Within GW (G0W0 from HSE06), SnZrPb₂O₆ (P4/mmm) is found to have an absorption edge at α = 10 μm⁻¹ of 4.527 eV, an optical reflectance for 589 nm light of 16.77 %, a n at 589 nm of 2.387, an absorption index k at 589 nm of 0.000, a n at 193 nm of 2.473 and an absorption index k at 193 nm of 1.297.
Within hybrid DFT (HSE06), B₅AlN₄As₂ (R3) (same cell size and shape as B₅AlN₄P₂) is found to have an absorption edge at α = 10 μm⁻¹ of 3.889 eV, an optical reflectance for 589 nm light of 20.73 %, a n at 589 nm of 2.672, an absorption index k at 589 nm of 0.000, a n at 193 nm of 2.859 and an absorption index k at 193 nm of 1.461.
Within evGW0@PBEsol, PtSn₂HfS₈ (P3m1) (+2.4% (0001) biaxial strain) is found to have an absorption edge at α = 10 μm⁻¹ of 2.418 eV, an optical reflectance for 589 nm light of 31.60 %, a n at 589 nm of 3.549, an absorption index k at 589 nm of 0.247, a n at 193 nm of 2.480 and an absorption index k at 193 nm of 1.844.
ScLiK₂Br₆ (I4/m) was studied in DFT (PBEsol), where its absorption edge at α = 10 μm⁻¹ equals 3.342 eV, its optical reflectance for 589 nm light equals 13.16 %, its n at 589 nm equals 2.139, its absorption index k at 589 nm equals 0.000, its n at 193 nm equals 2.116 and its absorption index k at 193 nm equals 0.608.